Calculated properties

The reaction [C4H9S]* + Ru(EtCp)2 → EtCp* + [C4H9S]Ru(EtCp) (Ru(EtCp)2 = bis(ethylcyclopentadienyl)ruthenium) at a full inhibitor layer of butanethiol (bound by BuSH → C4H9S* + H*; 0.7 per nm²) on dehydrated a-SiO2 (1.4 free OH nm⁻², strained and exposed Si) (cell footprint 1.45 nm², gas pressure set to 10 Pa) was studied in transition-state theory on HSE06-D3(BJ)//r²SCAN+rVV10 (remark: not checked against measurements; from a constrained structure, not a true saddle; one patch of a glass that a learned potential made; the slab has a lower form; with estimated vibrations), where its log10 of the rate constant of the reaction from the adsorbed state in s⁻¹ (250 °C) equals -20.6.

Within HSE06-D3(BJ)//r²SCAN+rVV10, the reaction Si-H* + MoO2Cl2 → Si-MoO2Cl* + HCl on (110) face of silicon in which every outermost atom carries one hydrogen atom (cell footprint 1.25 nm²) (remark: r2SCAN+rVV10 missed its lab check on barriers; a higher saddle may lie on the way; a spin crossing wasn't calculated; an unconfirmed saddle) is found to have an activation barrier (from the adsorbed state) of 1.62 eV and a transition-state energy (relative to the separated reactants) of 1.12 eV.

Within transition-state theory on optB88-vdW//r²SCAN+rVV10, the reaction MoCl5 → MoCl4* + Cl* at a full inhibitor layer of 1,3-diisopropylimidazol-2-ylidene (bound by IiPr → C9H15N2* + ½ H2; 1.7 per nm²) on TiN (100), bare (cell footprint 1.78 nm², gas pressure set to 10 Pa) (remark: not checked against measurements; its electronic state is in doubt; no saddle was found; the products lie above the transition state; with estimated vibrations) is found to have a log10 of the forward rate per site in s⁻¹, ignoring the reverse reaction (400 °C) of 4.1.

Within transition-state theory on rev-vdW-DF2//r²SCAN+rVV10, the reaction HfCl4 → HfCl3* + Cl* at a full inhibitor layer of aniline (bound by aniline → aniline*; 0.9 per nm²) on a-Al2O3 surface covered with fluorine at 7.2 atoms/nm² (cell footprint 1.11 nm², gas pressure set to 10 Pa) (remark: not checked against measurements; one patch of a glass that a learned potential made; the slab has a lower form; with estimated vibrations) is found to have a log10 of the rate constant of the reaction from the adsorbed state in s⁻¹ (250 °C) of 10.9.

The reaction RuO4 → RuO3* + O* at a full inhibitor layer of butanoic acid (bound by nPrCOOH → C4H7O2* + ½ H2; 6.3 per nm²), less one molecule per cell, on clean Ru(0001) (cell footprint 1.57 nm², gas pressure set to 10 Pa) was studied in transition-state theory on optB88-vdW//r²SCAN+rVV10 (remark: not checked against measurements; from a constrained structure, not a true saddle; the adsorbed precursor is ionized, so this holds only at about one per cell; the inhibitors move aside, over an unknown barrier; the rate leaves out the wait in a deeper state, so may be far too fast; the top may be a constrained point on the way into the layer; with estimated vibrations), where its Arrhenius activation energy of the reaction from the adsorbed state (250 °C) equals 0.83 eV and its log10 of the rate constant of the reaction from the adsorbed state in s⁻¹ (250 °C) equals 4.0.

Within r²SCAN+rVV10, the reaction C8H11O3Si* + H* → C8H12O3Si at a full inhibitor layer of trimethoxy(phenyl)silane (bound by SiPh(OMe)3 + H* → SiC8H11O2* + CH4O; 2.5 per nm²) on amorphous HfO2 with 6.7 OH/nm² (cell footprint 1.19 nm²) (remark: an unconfirmed saddle; one patch of a glass that a learned potential made) is found to have a Bader charge of the reacting H atom at the transition state of 0.63 e.

Within transition-state theory on ωB97M-V//r²SCAN+rVV10, Mo(CO)6 adsorbed on a full inhibitor layer of octylphosphonic acid (bound by OctPO3H2 + NH2* → PC8H18O3* + NH3; 4.3 per nm²), less one molecule per cell, on a-Si3N4 surface bearing 4.3 NH2 groups and 4.3 NH groups per nm² (cell footprint 1.16 nm², gas pressure set to 10 Pa) (remark: not checked against measurements; one patch of a glass that a learned potential made; the reference layer relaxed to a lower form; the slab has a lower form; with estimated vibrations) is found to have a log10 of the equilibrium fractional coverage by the intact molecule, ignoring reactions (250 °C) of -8.2.

Within transition-state theory on optB88-vdW//r²SCAN+rVV10, the reaction [C5H14NSi]* + HfCl4 → Cl* + [C5H14NSi]HfCl3* at a full inhibitor layer of (dimethylamino)trimethylsilane (bound by SiMe3(NMe2) → SiC5H14N* + ½ H2; 1.9 per nm²) on clean Cu(110) (cell footprint 1.08 nm², gas pressure set to 10 Pa) (remark: not checked against measurements; from a constrained structure, not a true saddle; the top may be a constrained point on the way into the layer; with estimated vibrations) is found to have a Arrhenius activation energy of the reaction from the adsorbed state (250 °C) of 0.42 eV, a log10 of the rate constant of the reaction from the adsorbed state in s⁻¹ (250 °C) of 9.1, a log10 of the reverse rate constant in s⁻¹ (250 °C) of 7.5 and a log10 of the forward rate per site in s⁻¹, ignoring the reverse reaction (250 °C) of 4.0.

Bis(ethylcyclopentadienyl)ruthenium adsorbed on a full inhibitor layer of (dimethylamino)trimethylsilane (bound by SiMe3(NMe2) → SiC5H14N* + ½ H2; 1.9 per nm²) on clean Ir(111) (cell footprint 1.59 nm²) was studied in transition-state theory on rev-vdW-DF2//r²SCAN+rVV10 (remark: not checked against measurements; with estimated vibrations), where its Arrhenius activation energy of molecular desorption (250 °C) equals 0.64 eV, its log10 of the rate constant of molecular desorption in s⁻¹ (150 °C) equals 10.6, its log10 of the rate constant of molecular desorption in s⁻¹ (250 °C) equals 12.1 and its log10 of the rate constant of molecular desorption in s⁻¹ (350 °C) equals 13.0.

Within r²SCAN+rVV10, the reaction RuCp2 → C10H9Ru* + H* (by C-H scission, with the H going to the surface's O; RuCp2 = bis(cyclopentadienyl)ruthenium) on Mo(110) with a (2×1) overlayer of 0.5 ML O in threefold hollow sites (cell footprint 1.12 nm²) is found to have a H-O distance at the transition state (a bond that the reaction forms) of 1.64 Å, a C-H distance at the transition state (a bond that the reaction breaks) of 1.66 Å and a lower bound on the transition state's imaginary frequency of 458 cm-1.

The reaction MoO2Cl2 → MoOCl2* + O* at a full inhibitor layer of (dimethylamino)trimethylsilane (bound by SiMe3(NMe2) → SiC5H14N* + ½ H2; 2.0 per nm²) on clean Rh(111) (cell footprint 0.99 nm², gas pressure set to 10 Pa) was studied in transition-state theory on optB88-vdW//r²SCAN+rVV10 (remark: not checked against measurements; its electronic state is in doubt; r2SCAN+rVV10's magnetism here may be an artefact; the inhibitors move aside, over an unknown barrier; the product can fall back, so it assumes a further step that takes 1 s; with estimated vibrations), where its log10 of the net rate per site in s⁻¹, ignoring competing reactions (250 °C) equals -4.2, its log10 of the net rate per site in s⁻¹, ignoring competing reactions (400 °C) equals -4.3 and its log10 of the net rate per site in s⁻¹, ignoring competing reactions (550 °C) equals -5.8.

Within transition-state theory on r²SCAN+rVV10, MoCl5 adsorbed on a full inhibitor layer of 3-hexyne (bound by hexyne → C6H9* + H*; 2.6 per nm²), less one molecule per cell, on clean C54-TiSi2(001) (cell footprint 1.57 nm², gas pressure set to 10 Pa) (remark: not checked against measurements; the slab has a lower form; with estimated vibrations) is found to have a log10 of the equilibrium fractional coverage by the intact molecule, ignoring reactions (400 °C) of 0.0.

The reaction MoCl5 → MoCl4* + Cl* at a full inhibitor layer of bis(dimethylamino)dimethylsilane (bound by SiMe2(NMe2)2 → SiC4H12N* + C2H6N*; 1.3 per nm²) on bare c-TaN(100) (distorted) (cell footprint 1.54 nm²) was studied in r²SCAN+rVV10 (remark: its electronic state is in doubt; the ideal slab's distortion is peculiar to this cell), where its Bader charge of the reacting Mo atom at the transition state equals 1.21 e and its Bader charge of the reacting Cl atom at the transition state equals -0.68 e.

The reaction O-H* + MoO2Cl2 → O-MoO2Cl* + HCl at a full inhibitor layer of acetic acid (bound by AcOH + OH* → C2H3O2* + H2O; 4.1 per nm²), less one molecule per cell, on amorphous MoO3 surface bearing 4.1 OH groups per square nanometer, a model of the native oxide on Mo metal (cell footprint 1.46 nm²) was studied in ωB97M-V//r²SCAN+rVV10 (remark: not checked against measurements; a structure isn't fully relaxed; from a constrained structure, not a true saddle; one patch of a glass that a learned potential made; the reference layer relaxed to a lower form), where its transition-state energy (relative to the separated reactants) equals -0.21 eV, its activation barrier (from the adsorbed state) equals 0.44 eV and its shift of the transition-state energy by the inhibitor (inhibited less uninhibited surface, each at its best site) equals -0.53 eV.

A full inhibitor layer of butylphosphonic acid (bound by BuPO3H2 + OH* → PC4H10O3* + H2O) on OH-terminated disordered RuO2 layer on Ru(0001) at 3.8 OH/nm², modelling native ruthenium oxide (grafting density 3.8 molecules/nm², 1.57 nm² simulation cell) was studied in r²SCAN+rVV10 (remark: one patch of a glass that a learned potential made; sensitive to the site; the layer with a gap isn't in its best packing), where its diameter of the widest opening once the most weakly held molecule is removed equals 2.9 Å.

The reaction Ge-H* + MoCl5 → Ge-MoCl4* + HCl on dimerized (100) face of Si0.5Ge0.5 (2×1 reconstruction, every dimer atom singly H-terminated) (cell footprint 1.22 nm²) was studied in HSE06-D3(BJ)//r²SCAN+rVV10 with a ωB97M-V cluster correction (remark: not checked against measurements; one random arrangement of the alloy), where its reaction energy (from the separated reactants to the adsorbed products) equals -1.16 eV, its reaction energy (from the separated reactants to the separated products) equals -1.01 eV and its desorption energy of the gaseous product equals 0.15 eV.

Within transition-state theory on optB88-vdW//r²SCAN+rVV10, the reaction Mo(PhEt)2 → Mo(PhEt)* + PhEt (Mo(PhEt)2 = bis(ethylbenzene)molybdenum) on amorphous InGaZnO4 with 6.9 OH/nm² (cell footprint 1.16 nm², gas pressure set to 10 Pa) (remark: r2SCAN+rVV10 missed its lab check on sticking probabilities; a lower path may exist; an electron probably moves on adsorption; crowded by its periodic images; one patch of a glass that a learned potential made; the slab has a lower form) is found to have a log10 of the net rate per site in s⁻¹, ignoring competing reactions (150 °C) of -3.8, a log10 of the net rate per site in s⁻¹, ignoring competing reactions (250 °C) of -0.8, a log10 of the net rate per site in s⁻¹, ignoring competing reactions (350 °C) of -0.5 and a log10 of the net rate per site in s⁻¹, ignoring competing reactions (450 °C) of -0.5.

Within transition-state theory on optB88-vdW//r²SCAN+rVV10, the reaction MoOCl3* + H2 → MoHOCl2* + HCl on O-MoOCl3*-bearing hydroxylated monoclinic ZrO2(-111) (4.5 bridging OH per nm²), from O-H* + MoOCl4 → O-MoOCl3* + HCl (cell footprint 1.33 nm², gas pressure set to 10 Pa) (remark: not checked against measurements) is found to have a log10 of the net rate per site in s⁻¹, ignoring competing reactions (150 °C) of -12.1, a log10 of the net rate per site in s⁻¹, ignoring competing reactions (250 °C) of -9.3, a log10 of the net rate per site in s⁻¹, ignoring competing reactions (350 °C) of -7.4 and a log10 of the net rate per site in s⁻¹, ignoring competing reactions (450 °C) of -6.0.

Within r²SCAN+rVV10, the reaction [C2H6N]* + HfCl4 → Cl* + [C2H6N]HfCl3* at a full inhibitor layer of (dimethylamino)trimethylsilane (bound by SiMe3(NMe2) → SiC3H9* + C2H6N*; 1.2 per nm²) on W(110) with a (2×1) overlayer of 0.5 ML O in threefold hollow sites (cell footprint 1.70 nm²) (remark: an unconfirmed saddle; other bonds change too) is found to have a Bader charge of the reacting W atom at the transition state of 0.58 e, a Bader charge of the reacting N atom at the transition state of -1.15 e, a Bader charge of the reacting Hf atom at the transition state of 2.49 e and a Bader charge of the reacting Cl atom at the transition state of -0.64 e.

The reaction C4H9S* + H2O → BuSH + OH* at a full inhibitor layer of butanethiol (bound by BuSH → C4H9S* + ½ H2; 5.4 per nm²) on bare Pt(111) (1.67 nm² cell, gas at 10 Pa) was studied in transition-state theory on rev-vdW-DF2//r²SCAN+rVV10 (remark: r2SCAN+rVV10 missed its lab check on layers' densities and losses; the reference surface relaxed to a lower form), where its Arrhenius activation energy of the reaction from the adsorbed state (250 °C) equals 1.73 eV, its log10 of the rate constant of the reaction from the adsorbed state in s⁻¹ (250 °C) equals -4.6, its log10 of the reverse rate constant in s⁻¹ (250 °C) equals 13.0 and its log10 of the reaction probability per collision (250 °C) equals -19.7.

Mo(CO)6 adsorbed on NiSi(010) (bare, space group Pnma, shortest axis b) (cell footprint 1.13 nm²) was studied in transition-state theory on optB88-vdW//r²SCAN+rVV10 (remark: not checked against measurements; the slab has a lower form), where its Arrhenius activation energy of molecular desorption (250 °C) equals 0.99 eV, its log10 of the rate constant of molecular desorption in s⁻¹ (150 °C) equals 7.5, its log10 of the rate constant of molecular desorption in s⁻¹ (250 °C) equals 9.8, its log10 of the rate constant of molecular desorption in s⁻¹ (350 °C) equals 11.3 and its log10 of the rate constant of molecular desorption in s⁻¹ (450 °C) equals 12.4.

Within HSE06-D3(BJ)//r²SCAN+rVV10, the reaction C6H11O* + H2 → C6H12O + H* at a full inhibitor layer of 3-hexyne (bound by hexyne + H* → C6H11*; 2.7 per nm²) on a-WO3 surface (4.1 OH nm⁻²) representing the native oxide of tungsten (cell footprint 1.46 nm²) (remark: r2SCAN+rVV10 missed its lab check on layers' densities and losses; one patch of a glass that a learned potential made) is found to have an activation barrier (from the adsorbed state) of 2.25 eV, a transition-state energy (relative to the separated reactants) of 2.21 eV, a reaction energy (from the separated reactants to the adsorbed products) of 0.86 eV, a reaction energy (from the separated reactants to the separated products) of 1.43 eV and a desorption energy of the gaseous product of 0.57 eV.

The reaction O-H* + Mo(C6H6)2 → O-Mo(C6H6)(C6H6·H)* on amorphous TiO2 with 4.1 OH/nm² (cell footprint 1.46 nm²) was studied in rev-vdW-DF2//r²SCAN+rVV10 (remark: not checked against measurements; a structure isn't fully relaxed; one patch of a glass that a learned potential made), where its reaction energy (from the separated reactants to the adsorbed products) equals -0.91 eV.